Computed values

PW91 predicts that niobium incorporated on the tantalum sublattice (NbTa) (next to 4 Mo, 5 Ta and 5 W) in Ta2W2Mo (No. 107) (under +3% of biaxial strain in the (001) plane, 10% Nb) has a density of states within about 0.4 eV of the Fermi level of 0.585 states/eV per atom.
DFT-PBE predicts that Hf2CN (No. 123) has a density of states within about 0.4 eV of the Fermi level of 0.212 states/eV per atom.
DFT (LDA) predicts that chlorine incorporated on the carbon sublattice (ClC) in Ti4C3N (No. 221) (1 in 12) has a density of states within about 0.4 eV of the Fermi level of 0.279 states/eV per atom.